Compound  Theory  Result
I-42d MgGeP2(110) on an I-42d CuGaSe2(110) substrate  r²SCAN+rVV10 with HSE06 band edges  VBO (MgGeP2 − CuGaSe2) -0.364 eV; CBO (MgGeP2 − CuGaSe2) 0.358 eV
Ibam SiSe2(010) on a Cmc2_1 Al4CO4(010) substrate  r²SCAN+rVV10 with HSE06 band edges  VBO (SiSe2 − Al4CO4) 1.37 eV; CBO (SiSe2 − Al4CO4) -1.19 eV
F-43m TiPtSn(110) on F-43m ZnTe(110)  r²SCAN+rVV10 with HSE06 band edges  VBO (TiPtSn − ZnTe) 0.909 eV; CBO (TiPtSn − ZnTe) 0.0812 eV
Cmce BaSiN2(010) on an I-42d CuAlSe2(110) substrate  r²SCAN+rVV10 with HSE06 band edges  VBO (BaSiN2 − CuAlSe2) 1.27 eV; CBO (BaSiN2 − CuAlSe2) 3.10 eV
R-3m KYS2(10-14) on a P6_3/mmc WSe2(0001) substrate  r²SCAN+rVV10 with HSE06 band edges  VBO (KYS2 − WSe2) -0.419 eV; CBO (KYS2 − WSe2) 1.42 eV
Pm-3m Rb3AuO(110) on a P4_2/mnm MgF2(100) substrate  r²SCAN+rVV10 with HSE06 band edges  VBO (Rb3AuO − MgF2) 8.42 eV; CBO (Rb3AuO − MgF2) -0.242 eV
Pnma GeSe(100) on a P6_3/mmc MoTe2(0001) substrate  r²SCAN+rVV10 with HSE06 band edges  VBO (GeSe − MoTe2) 0.256 eV; CBO (GeSe − MoTe2) 0.379 eV
Pnma Cs2S(100) on an I-42d ZnGeP2(100) substrate  r²SCAN+rVV10 with HSE06 band edges  VBO (Cs2S − ZnGeP2) -1.57 eV; CBO (Cs2S − ZnGeP2) -0.218 eV
P2_1/c Ba3As14(010) on a Pbam Bi2Al4O9(100) substrate  r²SCAN+rVV10 with HSE06 band edges  VBO (Ba3As14 − Bi2Al4O9) 1.06 eV; CBO (Ba3As14 − Bi2Al4O9) -1.04 eV
P6_3/mmc LiNbO2(0001) on a Fm-3m K2Te(111) substrate  r²SCAN+rVV10 with HSE06 band edges  VBO (LiNbO2 − K2Te) 2.21 eV; CBO (LiNbO2 − K2Te) 1.79 eV
Pnma Sb2Se3(101) on a Fd-3m Ge(100) substrate, fit 4  r²SCAN+rVV10 with HSE06 band edges  VBO (Sb2Se3 − Ge) -0.156 eV; CBO (Sb2Se3 − Ge) 0.514 eV
P6_3/mmc MoS2(0001) on a R-3m GeSb2Te4(0001) substrate  r²SCAN+rVV10 with HSE06 band edges  VBO (MoS2 − GeSb2Te4) -1.00 eV; CBO (MoS2 − GeSb2Te4) 0.215 eV